Q: What does r2SCAN+U give for orthorhombic MnYO₃ (at 600 K)?
A: The median free path (heat carriers) is 9.3 nm, the median speed (heat carriers) is 3.3 km/s and the median lifetime (heat carriers) is 2.6 ps.

Task: estimate the r2SCAN+rVV10 result for PtS₂O₈ [C2/m, #12] (at 600 K).
Answer: median free path (heat carriers) 7.6 nm, median speed (heat carriers) 2.6 km/s and median lifetime (heat carriers) 2.8 ps

Q: What does r2SCAN+rVV10 give for SrSe2 [I4/mcm] (at 600 K)?
A: The median free path (heat carriers) is 6.0 nm, the median speed (heat carriers) is 2.1 km/s and the median lifetime (heat carriers) is 2.8 ps.

Q: What does r2SCAN give for orthorhombic Sr2Ge [Pnma] (at 600 K)?
A: The median free path (heat carriers) is 4.9 nm, the median speed (heat carriers) is 1.7 km/s and the median lifetime (heat carriers) is 2.6 ps.

Q: What does r2SCAN give for Gd₂GeO₅ [C2/c, #15] (at 300 K)?
A: The median free path (heat carriers) is 25 nm, the median speed (heat carriers) is 2.3 km/s and the median lifetime (heat carriers) is 9.7 ps.

Q: What does r2SCAN give for BaLaSi4N7 [P63mc] (at 600 K)?
A: The median free path (heat carriers) is 16 nm, the median speed (heat carriers) is 3.4 km/s and the median lifetime (heat carriers) is 3.7 ps.

Q: What does r2SCAN give for La₈O₈Te₃Se [P4/mmm, #123] (at 300 K)?
A: The median free path (heat carriers) is 15 nm, the median speed (heat carriers) is 2.2 km/s and the median lifetime (heat carriers) is 7.5 ps.

Task: estimate the r2SCAN+rVV10 result for MgSb₄Te₇ [P3̄m1, #164] (at 300 K).
Answer: median free path (heat carriers) 11 nm, median speed (heat carriers) 1.3 km/s and median lifetime (heat carriers) 8.2 ps

Task: estimate the r2SCAN+U result for TaVO4 [P2/c] (at 600 K).
Answer: median free path (heat carriers) 25 nm, median speed (heat carriers) 3.0 km/s and median lifetime (heat carriers) 6.2 ps

Task: estimate the r2SCAN result for RuZnTeO₆ [P4₂nm, #102] (at 600 K).
Answer: median free path (heat carriers) 28 nm, median speed (heat carriers) 3.7 km/s and median lifetime (heat carriers) 6.3 ps

Task: estimate the r2SCAN result for β-HfSrS₃ (at 600 K).
Answer: median free path (heat carriers) 12 nm, median speed (heat carriers) 2.3 km/s and median lifetime (heat carriers) 5.3 ps

Task: estimate the r2SCAN result for CdO [P6₃/mmc, #194] (at 300 K).
Answer: median free path (heat carriers) 62 nm, median speed (heat carriers) 2.1 km/s and median lifetime (heat carriers) 26 ps

Task: estimate the r2SCAN result for CrAsSe [P2₁3, #198] (at 300 K).
Answer: median free path (heat carriers) 120 nm, median speed (heat carriers) 2.8 km/s and median lifetime (heat carriers) 39 ps

Q: What does r2SCAN give for Cr₄InAgSe₈ [F4̄3m, #216] (at 600 K)?
A: The median free path (heat carriers) is 56 nm, the median speed (heat carriers) is 2.1 km/s and the median lifetime (heat carriers) is 20 ps.

Q: What does r2SCAN give for löllingite (FeAs₂) (at 600 K)?
A: The median free path (heat carriers) is 22 nm, the median speed (heat carriers) is 2.9 km/s and the median lifetime (heat carriers) is 7.9 ps.

Q: What does r2SCAN give for Y5ScN6 [C2/m] (at 600 K)?
A: The median free path (heat carriers) is 13 nm, the median speed (heat carriers) is 4.0 km/s and the median lifetime (heat carriers) is 2.9 ps.

Task: estimate the r2SCAN result for CuLuO₂ [P6₃/mmc, #194] (at 600 K).
Answer: median free path (heat carriers) 70 nm, median speed (heat carriers) 2.8 km/s and median lifetime (heat carriers) 21 ps

Task: estimate the r2SCAN result for monoclinic Nb₂Ca₂O₇ (at 300 K).
Answer: median free path (heat carriers) 21 nm, median speed (heat carriers) 3.3 km/s and median lifetime (heat carriers) 5.3 ps

Q: What does r2SCAN give for huntite-type GdAl₃B₄O₁₂ (at 300 K)?
A: The median free path (heat carriers) is 23 nm, the median speed (heat carriers) is 3.4 km/s and the median lifetime (heat carriers) is 6.6 ps.

Q: What does r2SCAN+rVV10 give for PtSeS [P3m1, #156] (at 300 K)?
A: The median free path (heat carriers) is 150 nm, the median speed (heat carriers) is 2.8 km/s and the median lifetime (heat carriers) is 35 ps.

Q: What does r2SCAN+rVV10 give for monoclinic TaS₃ (at 600 K)?
A: The median free path (heat carriers) is 21 nm, the median speed (heat carriers) is 2.1 km/s and the median lifetime (heat carriers) is 8.1 ps.

Task: estimate the r2SCAN result for ZnSiAs₂ [R3m, #160] (at 600 K).
Answer: median free path (heat carriers) 64 nm, median speed (heat carriers) 2.6 km/s and median lifetime (heat carriers) 25 ps

Task: estimate the r2SCAN+rVV10 result for orthorhombic SiSe₂ (at 600 K).
Answer: median free path (heat carriers) 8.2 nm, median speed (heat carriers) 3.5 km/s and median lifetime (heat carriers) 2.5 ps

Q: What does r2SCAN give for GaYO₃ [C2/c, #15] (at 300 K)?
A: The median free path (heat carriers) is 36 nm, the median speed (heat carriers) is 2.9 km/s and the median lifetime (heat carriers) is 11 ps.